Simulation summary

NbWCo2BC [Pmc21] was studied in DFT-PBEsol, where its shear modulus G equals 187 GPa and its Young's modulus E equals 475 GPa.